{"compound": "wurtzite GaN", "space_group": "P63mc", "system": "Ca on Ga's site next to a vacancy of Ga, net spin 0 μB at charge 0 and 1 μB at charge -1", "method": "HISS + one-dimensional multiphonon theory with HSE06 coupling", "remark": "a lower electronic state was found; from an extrapolated curve; other routes probably dominate; such values missed their lab check badly, and real capture can be far faster", "direct multiphonon capture cross-section at 300 K (hole capture at charge -1) [cm²]": 5.8e-17}
{"compound": "wurtzite aluminium nitride", "space_group": "P6_3mc, #186", "system": "Al-site Ca next to the Al vacancy, net spin 2 μB at charge +2 and 1 μB at charge +1", "method": "r2SCAN + one-dimensional multiphonon theory with HSE06 coupling", "remark": "the same atoms are lower as another defect; such values missed their lab check badly, and real capture can be far faster", "direct multiphonon capture cross-section at 300 K (hole capture at charge +1) [cm²]": 2e-19}
{"compound": "diamond cubic elemental silicon", "system": "C substitutional next to a Na interstitial defect, net spin 1 μB at charge 0 and 0 μB at charge -1", "method": "r2SCAN + one-dimensional multiphonon theory with HSE06 coupling", "remark": "one charge is never the lowest (negative U); the pair isn't bound at some charges; such values missed their lab check badly, and real capture can be far faster", "direct multiphonon capture cross-section at 300 K (electron capture at charge 0) [cm²]": 1.5e-14}
{"compound": "sphalerite-type cadmium(II) telluride", "system": "Cd-site Os, net spin 1 μB at charge +1 and 2 μB at charge 0", "method": "HSE06 + one-dimensional multiphonon theory", "remark": "the spin is unsure; from an extrapolated curve; other routes probably dominate; such values missed their lab check badly, and real capture can be far faster", "direct multiphonon capture cross-section at 300 K (electron capture at charge +1) [cm²]": 4.6e-17, "direct multiphonon capture cross-section at 150 K (electron capture at charge +1) [cm²]": 1.5e-18, "direct multiphonon capture cross-section at 450 K (electron capture at charge +1) [cm²]": 1.5e-16, "direct multiphonon capture coefficient at 300 K (electron capture at charge +1) [cm³/s]": 1.7e-09, "activation energy of the capture cross-section near 300 K (electron capture at charge +1) [eV]": 0.09, "direct multiphonon capture cross-section at 300 K (hole capture at charge 0) [cm²]": 9.5e-23}
{"compound": "rutile (titania)", "system": "Ti-site Au, net spin 0 μB at charge -1 and 1 μB at charge -2", "method": "r2SCAN + one-dimensional multiphonon theory with HSE06 coupling", "remark": "depends on the cell's size; a lower state was found; such values missed their lab check badly, and real capture can be far faster", "direct multiphonon capture cross-section at 300 K (electron capture at charge -1) [cm²]": 8.2e-15}
{"compound": "monoclinic gallia", "system": "Ga-site Ca next to the Ga vacancy, on the Ga site with 4 O neighbours at a mean 1.84 Å and the Ga site with 6 O neighbours at a mean 2.00 Å, net spin 2 μB at charge +2 and 1 μB at charge +1, in a metastable form at charge +2 and +1", "method": "DD-r2SCAN + one-dimensional multiphonon theory with HSE06 coupling", "remark": "one charge is never the lowest (negative U); the same atoms are lower as another defect; may be a broken-symmetry spin state; the host also self-traps holes; from an extrapolated curve; the repulsion is overstated; such values missed their lab check badly, and real capture can be far faster", "direct multiphonon capture cross-section at 300 K (hole capture at charge +1) [cm²]": 5.6e-20}
{"compound": "β-trisilicon tetranitride", "system": "Si-site Al next to Si-site C, net spin 1 μB at charge -2 and 0 μB at charge -3", "method": "HSE06 + one-dimensional multiphonon theory", "remark": "the pair isn't bound at some charges; from an extrapolated curve; other routes probably dominate; such values missed their lab check badly, and real capture can be far faster", "direct multiphonon capture cross-section at 300 K (hole capture at charge -3) [cm²]": 3.3e-22, "direct multiphonon capture cross-section at 150 K (hole capture at charge -3) [cm²]": 4.1e-22, "direct multiphonon capture cross-section at 450 K (hole capture at charge -3) [cm²]": 6.2e-22, "direct multiphonon capture coefficient at 300 K (hole capture at charge -3) [cm³/s]": 3.8e-15, "activation energy of the capture cross-section near 300 K (hole capture at charge -3) [eV]": 0.02}
{"compound": "zinc-blende gallium(III) arsenide", "system": "Ga-site Pd, net spin 2 μB at charge -1 and 1 μB at charge -2", "method": "HISS + one-dimensional multiphonon theory with HSE06 coupling", "remark": "the spin is unsure; from an extrapolated curve; such values missed their lab check badly, and real capture can be far faster", "direct multiphonon capture cross-section at 300 K (electron capture at charge -1) [cm²]": 2.2e-19}